Calculated properties

Within rev-vdW-DF2, CrTaS4 (P-6m2, no. 187) is found to have an E_form of -0.96 eV atom⁻¹.

dicobalt silicide (Pnma, no. 62) was studied in PET-OMat-S (machine-learned potential), where its E_form equals -0.46 eV atom⁻¹. Experimentally, it has a formation enthalpy of -0.399 eV/atom (298 K).

HfVO4 (P21, no. 4) (FM) was studied in DFT-PBE, where its E_form equals -2.81 eV atom⁻¹.

Within DFT-r2SCAN, Mg3Cd3SeTe5 (P3m1, no. 156) is found to have an E_form of -0.84 eV atom⁻¹.

rock-salt germanium monosulfide was studied in SCAN (remark: doubtful: it includes the strain energy of another functional's geometry), where its E_form equals -0.23 eV atom⁻¹. Measurements on GeS (orthorhombic, Pnma) find a formation enthalpy of -69 kJ/mol.

Within DFT-PBE, Dy4CrCd (F-43m, no. 216) is found to have an E_form of 0.04 eV atom⁻¹.

Within PET-OMat-S (machine-learned potential), YSc4GaN6 (P4mm, no. 99) is found to have an E_form of -1.55 eV atom⁻¹.

Within AM05, PbZnH4 (P4/mmm, no. 123) (remark: doubtful: it relaxed to a cell whose proportions differ from the given one's by over 8%) is found to have an E_form of 0.52 eV atom⁻¹.